HSE06 ΔSCF on r2SCAN geometries gives O incorporated on the N sublattice complexed with Be incorporated on the Ga sublattice in hexagonal GaN (charge 0, atom: Be with 3 N at 1.73 Å, part of the defect) (remark: such values missed their lab check, which had only other elements) a core-level Be 1s binding-energy shift (relative to Be on Ga's site at charge -1) of 0.90 eV.
rev-vdW-DF2 predicts that Mo(acac)3* → Mo(acac)2* + acac* on acac-modified Mo(110) (acac coverage 1.1 nm⁻²) (1.75 nm² cell, acac: acetylacetonate) (remark: this method missed its lab check on clean surfaces' barriers; the layer rearranges into a higher form than its reference, and a lower one may exist; the barrier may be far too high, as the path may not begin at the reactant's lowest pose; close to its periodic image, so may depend on the cell's size; the search may have missed a lower arrangement of the layer; no saddle, and the path may rise further) has an energy of the proposed path's top above the adsorbed reactant of 0.58 eV.
r2SCAN on r2SCAN+rVV10 geometries gives the adsorbed product of the step O-H* + SiCl4 → O-SiCl3* + HCl on Ge(100)-(2×1), with one OH and one H on each dimer, and every OH on the same side of the row (coverage 0.78 per nm²) (remark: the product may have lower forms) a shift of the vacuum level by the adsorbate (relative to the adsorbate-free surface) of 0.32 eV.
optB88-vdW//rev-vdW-DF2 gives SiH3CH3* → SiH2CH3* + H* on NiSi2(111), Si-terminated, 5.2 CH2CHCH2 nm⁻² precoverage (lateral cell area: 1.15 nm²) (remark: not checked against measurements; the surface itself rearranges; the layer has a lower arrangement that the search missed; the search may have missed a lower arrangement of the layer) a reaction energy (each species adsorbed separately) of -0.30 eV.
RPBE on rescaled r2SCAN geometries predicts that the V_Si–C complex in Mo3Si (Pm-3n) (C–Mo coordination number 6, E_f(V_Si) included, reference states: diamond and elemental Si) (remark: not checked against measurements) has a solution energy (without zero-point energy) of 4.42 eV.
r2SCAN-D4//ωB97X-D3(BJ) predicts that the pre-reaction complex of the gas-phase protolysis MoO2(OH)Cl + H2O → MoO2(OH)2 + HCl (spin-zero state) (remark: not checked against measurements) has an enthalpy at 298 K relative to the separated reactants of -36.3 kJ/mol.
TASK on r2SCAN+rVV10 geometries predicts that a shorted capacitor of tetragonal (P42/nmc) Hf0.5Zr0.5O2 (100) between O-ended RuO2(100) electrodes (8 cation planes thick, ordered alloy, clamped to the polar phase's lattice, pseudocubic indices, fourfold axis in the plane along the polar phase's long axis, rutile RuO2 strained to fit the film, abrupt single-domain model) (remark: the same calculation in HSE06 missed its lab check; an electrode reconstructed) has an electron barrier (mean of both interfaces) of 3.42 eV and a hole barrier (mean of both interfaces) of 2.10 eV.
HSE06 on r2SCAN geometries gives a Zn atom (bonded to 4 O; 3.03 Å from the defect) at an O vacancy (charge 0; the missing O was bonded to 2 In and 1 Zn; nearest metals In at 2.0 Å, Zn at 2.3 Å, In at 2.6 Å, Zn at 2.6 Å and In at 3.0 Å) in amorphous In-Ga-Zn oxide (In:Ga:Zn = 2:1:3) (remark: such values missed their lab check; a learned potential made the glass; it may ionize in a larger cell) a quadrupole coupling C_Q of ⁶⁷Zn of 19.7 MHz.